Simulation summary

At the r²SCAN level, As1 Bi1 Ga1 In1 (P-4m2, no. 115) shows a calculated energy band gap of 0.0 eV. According to vdW-DF-cx, Ti2NbTa3N6 (R3) (remark: doubtful: it includes the strain energy of another functional's geometry) has a heat of formation of -1.3 eV per atom. At the GGA-PBEsol level, In3Al2GaSb6 (P31m) (+0.75% biaxial strain in the (0001) plane) shows a cell volume per atom of 32 Å³/atom. At the GGA-PBEsol level, Ge5 Si3 (R3m, no. 160) (uniaxially strained by +2.4% along [11-20], zero transverse strain) shows an E_strained − E_unstrained of 5.920 meV atom⁻¹ and a uniaxial stress (tension positive) of 3.571 GPa.